Computed values

Q: What does r²SCAN+rVV10 give for the reaction O-H* + Hf(NMe2)4 → O-Hf(NMe2)3* + HNMe2 (Hf(NMe2)4 = tetrakis(dimethylamido)hafnium) at a full inhibitor layer of phenylphosphonic acid (bound by PhPO3H2 + OH* → PC6H5O3* + H* + H2O; 3.3 per nm²), less one molecule per cell, on amorphous HfO2 surface bearing 6.7 OH groups per nm² (1.19 nm² periodic slab model) (remark: one patch of a glass that a learned potential made)?
A: The Bader atomic charge of the O atom taking part in the reaction, at the transition state is -1.32 e, the Bader atomic charge of the H atom taking part in the reaction, at the transition state is 0.57 e, the Bader atomic charge of the Hf atom taking part in the reaction, at the transition state is 2.48 e and the Bader atomic charge of the N atom taking part in the reaction, at the transition state is -1.27 e.

Task: estimate the transition-state theory on optB88-vdW//r²SCAN+rVV10 result for the reaction C4H10N* + H2 → BuNH2 + H* at a full inhibitor layer of butylamine (bound by BuNH2 → C4H10N* + ½ H2; 5.6 per nm²) on clean TiN(100) surface (1.78 nm² slab cell, gas phase at 10 Pa) (remark: r2SCAN+rVV10 missed its lab check on layers' densities and losses; with estimated vibrations).
Answer: log10 of the site-normalised net rate (s⁻¹) at 150 °C, parallel reactions not considered -13.1, log10 of the site-normalised net rate (s⁻¹) at 250 °C, parallel reactions not considered -9.0, log10 of the site-normalised net rate (s⁻¹) at 350 °C, parallel reactions not considered -6.3 and log10 of the site-normalised net rate (s⁻¹) at 450 °C, parallel reactions not considered -4.4